r²SCAN run on Sc2Hf3Fe2 (C2/m) finished: electronic density of states N(E_F) with SO coupling = 0.83 per eV per atom, E_coh with spin-orbit coupling = 5.05 eV/atom
r²SCAN run on Sc3Ni2Ir (P-3m1, #164) finished: electronic density of states N(E_F) with SO coupling = 0.58 per eV per atom, E_coh with spin-orbit coupling = 5.29 eV/atom
r²SCAN run on BaMgPt2In (I-4m2, #119) finished: electronic density of states N(E_F) with SO coupling = 0.46 per eV per atom
r²SCAN run on RuIrCuSi (F-43m, #216) finished: electronic density of states N(E_F) with SO coupling = 1.03 per eV per atom, E_coh with spin-orbit coupling = 5.56 eV/atom
r²SCAN run on Sc7Pt2Se2 (Imm2) finished: electronic density of states N(E_F) with SO coupling = 0.72 per eV per atom
r²SCAN run on Ni8PtSi4B2 (I-42m, #121) finished: electronic density of states N(E_F) with SO coupling = 0.33 per eV per atom, E_coh with spin-orbit coupling = 5.34 eV/atom
r²SCAN run on LaIrAl2 (Cmcm, #63) finished: electronic density of states N(E_F) with SO coupling = 0.66 per eV per atom, E_coh with spin-orbit coupling = 5.23 eV/atom
r²SCAN run on Sc4ZnC2Sb (P-6m2, #187) finished: electronic density of states N(E_F) with SO coupling = 0.38 per eV per atom